Simulation summary

Crystal, Case, Functional, Remark, Result
Ti substituting for Si at the coincidence interface of C54 TiSi2(001) with two sheets of graphene, "one antisite atom per 0.59 nm², matched at 1:4 surface cells, rotated by 0.1°, graphene strained by -2.8% and -3.4%, with a the shortest axis and c the longest", RPBE+D4, "not checked against measurements; an idealized interface, with no sites tried inside the graphene", "lowest segregation energy, referenced to a substitutional site in bulk TiSi2 (negative values favour segregation) -2.23 eV"
Mg substituting for Ti at the (011) twin boundary in C54 TiSi2, "substituting on the most open Ti site, one solute atom per 1.13 nm², with a the shortest axis and c the longest", r²SCAN, not checked against measurements, "bulk-to-segregation-site energy difference for the solute, substitutional in bulk TiSi2 as reference (negative = exothermic segregation) -0.70 eV"
Ti substituting for Si at the coincidence interface of C54 TiSi2(001) with Ti-terminated TiN(111), "1 antisite per 1.38 nm², 7:19 surface-cell coincidence, twist 4.2°, TiN strain -3.1% and -3.6%, axes set so that a < b < c", GGA-PBEsol, "not checked against measurements; an idealized interface, with no sites tried inside the TiN; a lower, rearranged form isn't counted; the host has moments that may be an artifact; the interface was relaxed in a higher electronic state", "lowest segregation energy, referenced to a substitutional site in bulk TiSi2 (negative values favour segregation) -0.80 eV"
S substituting for Ti at the metastable form of the coincidence interface of C54 TiSi2(001) with N-terminated wurtzite AlN(000-1), "one solute atom per 0.79 nm², matched at 4:9 surface cells, rotated by 0.1°, AlN strained by 2.5% and 1.9%, with a the shortest axis and c the longest", RPBE, "not checked against measurements; an idealized interface, with no sites tried inside the AlN; the clean interface may be only metastable; the solute relaxes over 1 Å off that site", "lowest segregation energy, referenced to a substitutional site in bulk TiSi2 (negative values favour segregation) -3.19 eV"
As substituting for Si at the coincidence interface of C54 TiSi2(001) with Ta-terminated WC-type TaN(0001), "substituting on the most open Si site, one solute atom per 1.38 nm², matched at 7:19 surface cells, rotated by 4.2°, TaN strained by -1.2% and -1.8%, with a the shortest axis and c the longest", r²SCAN, "not checked against measurements; an idealized interface, with no sites tried inside the TaN; the host has moments that may be an artifact", "bulk-to-segregation-site energy difference for the solute, substitutional in bulk TiSi2 as reference (negative = exothermic segregation) 0.05 eV"
atom of phosphorus in place of silicon at the coherent boundary between the (001) face of C54 TiSi2 and the O-terminated (0001) face of α-quartz SiO2, "solute coverage of one atom per 0.59 nm², surface unit cells matched 1:1, relative rotation 0.1°, -2.9% and -3.4% strain on SiO2, a < b < c setting", r²SCAN, "not checked against measurements; an idealized interface, with no sites tried inside the SiO2", "lowest segregation energy, referenced to a substitutional site in bulk TiSi2 (negative values favour segregation) -0.34 eV"
Ti substituting for Si at the coincidence interface of C54 TiSi2(001) with Si-terminated 3C-SiC(111), "substituting for Si 1.1 Å from the interface plane, one antisite atom per 0.59 nm², matched at 3:7 surface cells, rotated by 10.7°, SiC strained by 1.6% and 1%, with a the shortest axis and c the longest", r²SCAN, "not checked against measurements; an idealized interface, with no sites tried inside the SiC", "bulk-to-segregation-site energy difference for the solute, substitutional in bulk TiSi2 as reference (negative = exothermic segregation) -1.72 eV"
S substituting for Ti at the coincidence interface of C54 TiSi2(001) with bcc Ta(110), "one solute per 1.18 nm² of interface, 6:15 commensurate surface cells, twist angle 10.7°, in-plane strains of 1.6% and 0.2% in Ta, axes chosen so that a < b < c", GGA-PBEsol, "not checked against measurements; an idealized interface, with no sites tried inside the Ta", "lowest segregation energy, referenced to a substitutional site in bulk TiSi2 (negative values favour segregation) -3.15 eV"
Al substituting for Ti at the coincidence interface of C54 TiSi2(001) with Ru(0001), "one solute per 0.79 nm² of interface, 1:3 commensurate surface cells, twist angle 29.9°, in-plane strains of 2% and 1.4% in Ru, axes chosen so that a < b < c", r²SCAN, "not checked against measurements; an idealized interface, with no sites tried inside the Ru", "lowest segregation energy, referenced to a substitutional site in bulk TiSi2 (negative values favour segregation) -1.84 eV"